First-principles data

* diamond-cubic Ge [Fd-3m], interstitial F next to interstitial O, at the measured lattice, charge +1: r2SCAN meta-GGA (remark: such values missed their lab check; one k-point can split like atoms by about 0.3 eV) initial-state ΔBE(Ge 2p) vs. defect-free crystal (single atom at r = 1.3 Å from defect center) 0.68 eV, initial-state ΔBE(Ge 2p) vs. defect-free crystal (single atom at r = 2.2 Å from defect center) 1.01 eV, average initial-state Ge 2p core-level shift (CLS, binding-energy scale) from pristine bulk for 2 atoms in the shell 3.1 Å from the defect center, lower in value of the shell's 2 environments 0.15 eV, initial-state chemical shift of the germanium 2p binding energy, referenced to the perfect lattice, for the atom with the higher value of 2 distinct kinds lying 3.1 Å from the centre of the defect 0.24 eV, initial-state Ge 2p BE shift vs. the perfect crystal (avg. of 2 atoms, 3.4 Å from defect center) 0.28 eV, initial-state ΔBE(Ge 2p) vs. defect-free crystal (single atom at r = 3.7 Å from defect center) 0.13 eV
* zinc-blende SiGe, substitutional S on the Si site (SSi), ordered alloy, charge state 0: r2SCAN meta-GGA (remark: such values missed their lab check; one k-point can split like atoms by about 0.3 eV) average initial-state Ge 2p core-level shift (CLS, binding-energy scale) from pristine bulk for 2 atoms in the shell 2.5 Å from the defect center, lower in value of the shell's 2 environments 0.35 eV, initial-state chemical shift of the germanium 2p binding energy, referenced to the perfect lattice, for the atom with the higher value of 2 distinct kinds lying 2.5 Å from the centre of the defect 0.59 eV, initial-state ΔBE(Ge 2p) vs. defect-free crystal (single atom at r = 2.6 Å from defect center) 0.34 eV
* quartz-type GeO₂, vacancy on the Ge sublattice (VGe), in the q = -2 charge state: r2SCAN meta-GGA (remark: such values missed their lab check) initial-state ΔBE(Ge 2p) vs. defect-free crystal (single atom at r = 3.1 Å from defect center) -1.62 eV, initial-state ΔBE(Ge 2p) vs. defect-free crystal (single atom at r = 3.2 Å from defect center) -0.58 eV, initial-state O 1s core-level shift (CLS, binding-energy scale) from the perfect lattice for one atom in the shell 3.7 Å from the defect center, ranked 3rd of the shell's 3 site classes by decreasing value -1.45 eV, initial-state O 1s core-level binding energy shift relative to the pristine crystal for an atom 3.7 Å from the defect center (2nd highest value among 3 inequivalent site types at that distance) -0.91 eV, initial-state O 1s BE shift vs. pristine bulk (one atom at 3.7 Å from the defect center, highest-valued of 3 distinct environments there) -0.79 eV, initial-state ΔBE(O 1s) vs. defect-free crystal (single atom at r = 3.8 Å from defect center) -1.02 eV